DFT results

(101) Nb$_{2}$Co$_{2}$In surface [P4/mbm], 4.2 Å thick film / HSE06 / density of states within about 0.2 eV of the Fermi level 0.545 states/eV per atom
Ba2SnBi2 [Immm], (001) surface, 10.2 Å film / MGGAC / density of states within about 0.2 eV of the Fermi level 0.377 states/eV per atom
ZrTi$_{2}$C$_{3}$ [I4/mmm] / HSE06 / density of states within about 0.2 eV of the Fermi level 0.098 states/eV per atom
Ni2Al5, (001) film, about 10 Å thick, with In for the outermost Al / PBEsol (remark: doubtful) / density of states within about 0.2 eV of the Fermi level 0.387 states/eV per atom
NbWMoSe$_{6}$ [Cm], two-dimensional (2D) nanosheet, number of layers: 1 / rev-vdW-DF2 / density of states within about 0.2 eV of the Fermi level 0.514 states/eV per atom
Pd6AuIn8 [R-3], (10-11) surface, 12.5 Å film / PBEsol / density of states within about 0.2 eV of the Fermi level 0.469 states/eV per atom
(100) Y$_{2}$HfRh$_{2}$ surface [P4/mbm], 13.9 Å thick film / PBEsol / density of states within about 0.2 eV of the Fermi level 1.008 states/eV per atom
BaSrPt [P3m1], (11-20) surface, 8.8 Å film / r2SCAN+D3(BJ) / density of states within about 0.2 eV of the Fermi level 0.357 states/eV per atom
(001) VMo$_{11}$ surface [Immm], 6.6 Å thick film / HSEsol / density of states within about 0.2 eV of the Fermi level 0.696 states/eV per atom
TiTaMo$_{3}$ [Fmm2] / r2SCAN+SOC / density of states within about 0.2 eV of the Fermi level 0.887 states/eV per atom
(110) Zr$_{2}$FeIn surface [P4/mmm], 6.7 Å thick film / LDA / density of states within about 0.2 eV of the Fermi level 1.038 states/eV per atom
(110) Pd$_{8}$Au$_{2}$Te surface [C2/m], 7.8 Å thick film / PBEsol / density of states within about 0.2 eV of the Fermi level 0.951 states/eV per atom
NbVRu2 [P4/mmm], (110) surface, 4.1 Å film / HSE06 / density of states within about 0.2 eV of the Fermi level 1.011 states/eV per atom
(100) MnFe$_{2}$Ni$_{3}$ surface [C2/m], 11.1 Å thick film / PBEsol (remark: doubtful) / density of states within about 0.2 eV of the Fermi level 1.381 states/eV per atom
W5Mo4, (100) film, about 9 Å thick / HSE06 / density of states within about 0.2 eV of the Fermi level 0.805 states/eV per atom
(001) Sc$_{5}$Sb$_{4}$Se surface [Immm], 10.1 Å thick film / HSE06 / density of states within about 0.2 eV of the Fermi level 0.278 states/eV per atom
NiCu5 [P-3m1], (11-20) surface, 3.8 Å film / WC (remark: doubtful) / density of states within about 0.2 eV of the Fermi level 0.540 states/eV per atom
(110) CoV surface [Pm$\bar{3}$m], 12.1 Å thick film / N12 / density of states within about 0.2 eV of the Fermi level 1.349 states/eV per atom / spin polarisation near the Fermi level 41.78 % / largest spin moment on one atom 1.169 μB
Co$_{3}$Ni [Pmmn] / optB88-vdW / density of states within about 0.2 eV of the Fermi level 0.725 states/eV per atom / spin polarisation near the Fermi level -56.15 % / largest spin moment on one atom 1.593 μB
TaRh3 [P63/mmc], (10-10) surface, 9.5 Å film / PBEsol (remark: doubtful) / density of states within about 0.2 eV of the Fermi level 0.797 states/eV per atom
(110) Ta$_{8}$Cr surface [I4/mmm], 6.9 Å thick film / HSE06 / density of states within about 0.2 eV of the Fermi level 0.991 states/eV per atom
Zr$_{3}$Ga$_{3}$Al, (100) surface slab, thickness: approx. 10 Å, indexing: ordered cell, substitution: Cd for outermost Al / LDA / density of states within about 0.2 eV of the Fermi level 0.654 states/eV per atom
Nb5WMo4 [P4/mmm], (101) surface, 12.5 Å film / r2SCAN+SOC (remark: doubtful) / density of states within about 0.2 eV of the Fermi level 0.854 states/eV per atom
(11$\bar{2}$0) Ru$_{2}$PtAg surface [R3m], 4.1 Å thick film / r²SCAN / density of states within about 0.2 eV of the Fermi level 1.323 states/eV per atom